Simulation summary

* alpha-Al2O3 (R-3c), Ca on Al's site next to a vacancy of O, charge 0, spin 1/2, about C1 symmetry, nucleus: O with 4 Al at 1.91 to 1.97 Å, 4.22 Å from the atom with the most spin: PBEsol on HSE06 geometries isotropic hyperfine interaction with the oxygen-17 nucleus -27.5 MHz, axial component of the ¹⁷O hyperfine tensor, (A∥ − A_iso)/2 -4.16 MHz, ¹⁷O NQCC 2.73 MHz, spin density integrated over the atom's Voronoi cell 0.034 electrons
* monoclinic ZrO₂, Al_Zr-Si_Zr associate, charge 0, spin 1/2, about C1 symmetry, nucleus: O with 1 Si at 1.64 Å, 1 Al at 2.00 Å and 1 Zr at 2.23 Å, 4.25 Å from the atom with the most spin: PBEsol on HSE06 geometries (remark: a lower, rearranged state exists) isotropic hyperfine interaction with the oxygen-17 nucleus -3.05 MHz, axial component of the ¹⁷O hyperfine tensor, (A∥ − A_iso)/2 -5.99 MHz, ¹⁷O NQCC 2.65 MHz, spin density integrated over the atom's Voronoi cell 0.036 electrons
* monoclinic HfO2 (P21/c), Ta on Hf's site next to Zr on Hf's site, charge 0, spin 1/2, about C1 symmetry, nucleus: O with 1 Ta at 2.15 Å, 1 Zr at 2.18 Å and 2 Hf at 2.21 to 2.27 Å, 2.15 Å from the atom with the most spin: HSE06 isotropic hyperfine interaction with the oxygen-17 nucleus 1.53 MHz, axial component of the ¹⁷O hyperfine tensor, (A∥ − A_iso)/2 -4.45 MHz, ¹⁷O NQCC -1.20 MHz, ηQ 0.32, spin density integrated over the atom's Voronoi cell 0.045 electrons, local p-channel spin population (PAW-sphere projection) 0.010 electrons
* HfZrO₄ (Pc), C_O-Mg_Hf associate, polar orthorhombic phase, Hf and Zr in alternate (001) planes, charge +1, spin 1/2, on the O site with 2 Hf and 1 Zr at a mean 2.11 Å, about C1 symmetry, nucleus: O with 1 C at 1.41 Å, 2 Zr at 2.17 to 2.34 Å and 1 Mg at 2.31 Å, 1.41 Å from the atom with the most spin: r2SCAN on HSE06 geometries (remark: this charge is never the stable one; in a test radical the isotropic part was over 25% off the all-electron value) isotropic hyperfine interaction with the oxygen-17 nucleus -19.9 MHz, axial component of the ¹⁷O hyperfine tensor, (A∥ − A_iso)/2 -13.1 MHz